First-principles data

Formula & Symmetry & System & Method & Remark & Surface energy γ [J/m²] & measured \\
\hline
monoclinic ZnSiO$_{3}$ & C2/m & (100)-oriented surface, slab thickness = 5.9 Å & PBEsol & - & 0.7 & - \\
trigonal Al$_{2}$YSi$_{2}$ & P$\bar{3}$m1 & (11$\bar{2}$0)-oriented surface, slab thickness = 6.3 Å & PBEsol & - & 1.2 & - \\
rhombohedral CdSnTe$_{2}$ & R$\bar{3}$m & (11$\bar{2}$0)-oriented surface, slab thickness = 4.3 Å & LDA & - & 0.3 & - \\
osbornite (TiN) & - & (110)-oriented surface, slab thickness = 6.0 Å & rVV10 & doubtful: it includes the strain energy of another functional's geometry & 3.0 & - \\
CdHgSSe & R3m & (11-20) surface, 8.4 Å film & LDA & - & 0.4 & - \\
trigonal AlGa$_{2}$Sb$_{3}$ & P3m1 & (11$\bar{2}$0)-oriented surface, slab thickness = 6.5 Å & r2SCAN & doubtful: it includes the strain energy of another functional's geometry & 0.6 & - \\
bcc Mo & - & (001)-oriented surface, slab thickness = 6.3 Å & PBEsol & - & 3.5 & Mo (Im-3m): mean surface energy = 1.96 J/m² (solid at melting point) \\
orthorhombic SiO$_{2}$ & Pna2$_{1}$ & (100)-oriented surface, slab thickness = 10.2 Å & revPBE & doubtful: it includes the strain energy of another functional's geometry & 1.8 & SiO2 (phase not stated): mean surface energy = 0.287 J/m² (surface free energy in vacuo) \\
phi-In$_{2}$Ag & I4/mcm & (101)-oriented surface, slab thickness = 13.4 Å & PW91 & doubtful: it includes the strain energy of another functional's geometry & 0.4 & - \\
Ga3AlP3As & R3m & (11-20) surface, 3.9 Å film & PBE & doubtful: it includes the strain energy of another functional's geometry & 0.6 & - \\
trigonal AlAuTe$_{2}$ & P3m1 & (11$\bar{2}$0)-oriented surface, slab thickness = 4.4 Å & PBEsol & - & 0.1 & - \\
rhombohedral ZnCdMg$_{2}$O$_{4}$ & R$\bar{3}$m & (11$\bar{2}$0)-oriented surface, slab thickness = 7.7 Å & PBEsol & - & 1.7 & - \\
tetragonal ordered Sn$_{0.5}$Ge$_{0.5}$O$_{2}$ & P$\bar{4}$2$_{1}$m & (100)-oriented surface, slab thickness = 9.2 Å & rigid-ion Morse (force field) & - & 2.0 & - \\
CoPtNi & Imm2 & (010) surface, 8.9 Å film & EAM (force field) & - & 2.4 & - \\
Mn2Fe3 & C2/m & (100) surface, 3.5 Å film & MEAM (force field) & - & 1.9 & - \\
rhombohedral GdRbS$_{2}$ & R$\bar{3}$m & (11$\bar{2}$0)-oriented surface, slab thickness = 4.1 Å & PET-OMat-S+D3(BJ) (machine-learned potential) & - & 0.6 & - \\